[r²SCAN] amorphous InGaZnO4 (cooled at 270 K/ps), O atom (bonded to 1 In, 2 Ga and 1 Zn; 3.85 Å from the defect) at an O vacancy holding one H (charge +1; as H on metal; the missing O was bonded to 2 In, 1 Ga and 1 Zn; nearest metals In at 2.0 Å, Zn at 2.2 Å, In at 2.8 Å, Ga at 3.3 Å and Ga at 3.5 Å) (remark: such values missed their lab check; a learned potential made the glass; includes a lasting rearrangement of the glass): electric quadrupole coupling constant C_Q of the O-17 nucleus = 3.01 MHz, EFG asymmetry parameter η = 0.44